At the r2SCAN level, Na2CaThF8 (I-4m2) shows a theoretical E_gap of 7.71 eV. At the r2SCAN+U shifted to the HSE06 gap level, LiTl2V3F12 (R-3m) shows a direct-transition absorption onset at α = 1 × 10⁴ cm⁻¹ of 3.48 eV, a theoretical absorption onset relative to the band gap of 0.38 eV, a direct-transition absorption onset at α = 10 × 10⁴ cm⁻¹ of 6.79 eV, a direct optical absorption coefficient α at λ = 589 nm of 0.00 per μm and an ideal PCE at 0.5 μm absorber thickness (direct transitions only) of 1.0 %.